First-principles data

Formula, Symmetry, Method, Result
orthorhombic Ni3Ir2Cu, "Fddd, no. 70", r2SCAN, mean Bader basin volume (Ni) 10.1 Å³; mean Bader basin volume (Ir) 15.9 Å³; mean Bader basin volume (Cu) 10.2 Å³
tetragonal Sr2Mg, "I4/mmm, no. 139", r2SCAN, mean Bader basin volume (Sr) 33.7 Å³; mean Bader basin volume (Mg) 63.0 Å³